DFT results

perfect CsCl-structured RuAl, 0 K tensile loading normal to (111), laterally clamped and unsheared, slip excluded by the minimal cell, tension-positive convention by RPBE -> σ_n at ε = 33.75% 28.2 GPa, σ_n at ε = 34.5% 28.2 GPa, σ_n at ε = 36% 28.1 GPa, σ_n at ε = 39% 28.0 GPa, σ_n at ε = 42% 27.8 GPa